Calculated properties

ordered Hf₁.₅Ti₁.₅Au [Pmmm], (1,1) superlattice
functional: r2SCAN
average distance d_avg from Ti to the 12 nearest atoms: 3.003 Å